Compound & Space group & Method & Calculated electronic band gap [eV] \\
\hline
SrAg2SiTe4 & I222, no. 23 & MS2 & 0.00 \\